Computed values

When tetragonal CoRu in P4/mmm is calculated with DFT (PBE), the electronic density of states near the Fermi level (within about 0.2 eV) is 1.388 states/eV per atom, the ⟨v_F⟩ is 4.042 10⁵ m/s and the DOS spin polarization near E_F is 13.33 %.
We ran vdW-DF-cx on the (001) surface of Pd3Ni in C2/c (8.8 Å film) and found that its electronic density of states near the Fermi level (within about 0.2 eV) is 1.716 states/eV per atom, its DOS spin polarization near E_F is -61.26 % and its maximum local spin moment is 0.944 μB.
When the (10-10) face of hexagonal close-packed Ru (thickness t = 11.7 Å) is calculated with PW91, the electronic density of states near the Fermi level (within about 0.2 eV) is 1.138 states/eV per atom.
We ran DFT (r2SCAN) on the (110) face of B2 NiAl (thickness t = 4.0 Å) and found that its electronic density of states near the Fermi level (within about 0.2 eV) is 0.711 states/eV per atom.
When the (010) surface of α-Bi2Pd in C2/m (6.4 Å film) is calculated with DFT (PBE), the electronic density of states near the Fermi level (within about 0.2 eV) is 0.552 states/eV per atom.
We ran r2SCAN+rVV10 on PdAl2 in Fm-3m and found that its electronic density of states near the Fermi level (within about 0.2 eV) is 0.367 states/eV per atom and its ⟨v_F⟩ is 11.07 10⁵ m/s.
We ran DFT (PBE) on the (11-20) face of anti-CdCl2-type Y2C (thickness t = 7.2 Å) and found that its electronic density of states near the Fermi level (within about 0.2 eV) is 0.885 states/eV per atom.
When cubic Li2MgCd in Fm-3m is calculated with PW91, the electronic density of states near the Fermi level (within about 0.2 eV) is 0.366 states/eV per atom and the ⟨v_F⟩ is 9.664 10⁵ m/s.
We ran WC on the (001) face of rock-salt TiN in Fm-3m (thickness t = 8.4 Å) and found that its electronic density of states near the Fermi level (within about 0.2 eV) is 0.546 states/eV per atom.
We ran DFT (r2SCAN) on the (110) surface of TaNbRu2 in P4/mmm (6.5 Å film) and found that its electronic density of states near the Fermi level (within about 0.2 eV) is 0.835 states/eV per atom.
We ran DFT (PBE) on the (010) surface of Hf3CoPd2Ge3 in Amm2 (5.9 Å film) and found that its electronic density of states near the Fermi level (within about 0.2 eV) is 0.774 states/eV per atom.
We ran DFT (PBE) on the (11-20) face of rhombohedral TaGe2Sb in R3m (thickness t = 5.5 Å) and found that its electronic density of states near the Fermi level (within about 0.2 eV) is 0.568 states/eV per atom.
When a (0001)-oriented slab of Ni2In3 (t ≈ 10 Å, outermost In atoms replaced with Al) is calculated with vdW-DF, the electronic density of states near the Fermi level (within about 0.2 eV) is 0.345 states/eV per atom.
We ran PW91 on the (001) face of cubic ScB12 in Fm-3m (thickness t = 7.4 Å) and found that its electronic density of states near the Fermi level (within about 0.2 eV) is 0.242 states/eV per atom.
We ran DFT (PBE) on the (110) face of monoclinic Ni3In2Bi2 in C2/m (thickness t = 4.0 Å) and found that its electronic density of states near the Fermi level (within about 0.2 eV) is 0.701 states/eV per atom.
We ran DFT (PBEsol) on the (100) surface of Pd2GeSi in Pmn21 (6.9 Å film) and found that its electronic density of states near the Fermi level (within about 0.2 eV) is 0.351 states/eV per atom.
We ran DFT (PBEsol) on tetragonal WPt3 in I4/mmm and found that its electronic density of states near the Fermi level (within about 0.2 eV) is 0.714 states/eV per atom and its ⟨v_F⟩ is 4.133 10⁵ m/s.
We ran DFT (PBEsol) on the (11-20) face of trigonal RuCo3Ni2 in P3m1 (thickness t = 3.8 Å) and found that its electronic density of states near the Fermi level (within about 0.2 eV) is 1.501 states/eV per atom, its DOS spin polarization near E_F is -53.33 % and its maximum local spin moment is 1.908 μB.
We ran PBEsol+SOC on a (001)-oriented slab of ScAu2 (t ≈ 13 Å, outermost Au atoms replaced with Li) (remark: doubtful) and found that its electronic density of states near the Fermi level (within about 0.2 eV) is 0.505 states/eV per atom.
We ran DFT (PBE) on the (001) surface of Fe in Fm-3m (3.4 Å film) (remark: doubtful) and found that its electronic density of states near the Fermi level (within about 0.2 eV) is 2.466 states/eV per atom.
When the (010) face of orthorhombic Hf2ZrCN2 in Imm2 (thickness t = 9.2 Å) is calculated with WC, the electronic density of states near the Fermi level (within about 0.2 eV) is 0.227 states/eV per atom.
When the (100) face of tetragonal YRu2Si2 in I4/mmm (thickness t = 8.3 Å) is calculated with DFT (r2SCAN), the electronic density of states near the Fermi level (within about 0.2 eV) is 0.622 states/eV per atom.
When a two-dimensional structure of trigonal SnTaVS6 in P312 (1-layer) is calculated with DFT (r2SCAN), the electronic density of states near the Fermi level (within about 0.2 eV) is 0.434 states/eV per atom, the DOS spin polarization near E_F is 74.35 % and the maximum local spin moment is 1.668 μB.
We ran DFT (PBE) on the (001) face of tetragonal MgFe2O3 in I4/mmm (thickness t = 19.3 Å) and found that its electronic density of states near the Fermi level (within about 0.2 eV) is 0.479 states/eV per atom, its DOS spin polarization near E_F is -87.92 % and its maximum local spin moment is 3.567 μB.
When Pd2SnGe in Pmn21 is calculated with DFT (LDA), the electronic density of states near the Fermi level (within about 0.2 eV) is 0.229 states/eV per atom.
When SnSb in P4/mmm is calculated with PW91, the electronic density of states near the Fermi level (within about 0.2 eV) is 0.574 states/eV per atom.
We ran DFT (r2SCAN) on the (010) surface of PtNiSi2 in Pmc21 (17.2 Å film) and found that its electronic density of states near the Fermi level (within about 0.2 eV) is 0.408 states/eV per atom.
We ran PW91 on a (100) film of VO2 (about 11 Å thick) and found that its electronic density of states near the Fermi level (within about 0.2 eV) is 0.446 states/eV per atom, its DOS spin polarization near E_F is 89.70 % and its maximum local spin moment is 1.242 μB.
We ran DFT (PBEsol) on the (001) face of rock-salt CdO (thickness t = 18.8 Å) and found that its electronic density of states near the Fermi level (within about 0.2 eV) is 0.212 states/eV per atom.
When the (11-20) face of trigonal NiTeSe in P3m1 (thickness t = 5.5 Å) is calculated with DFT (LDA), the electronic density of states near the Fermi level (within about 0.2 eV) is 0.709 states/eV per atom.
When the (0001) face of hexagonal HfNi3 in P63/mmc (thickness t = 6.4 Å) is calculated with DFT (r2SCAN) (remark: doubtful), the electronic density of states near the Fermi level (within about 0.2 eV) is 0.787 states/eV per atom.
When the (11-20) surface of WMoN2 in P-6m2 (5.7 Å film) is calculated with r2SCAN+rVV10, the electronic density of states near the Fermi level (within about 0.2 eV) is 0.291 states/eV per atom.